crystal, space group, theory, mean atomic volume [Å³ per atom]
LaReB4, Pbam, r²SCAN+rVV10, 11.3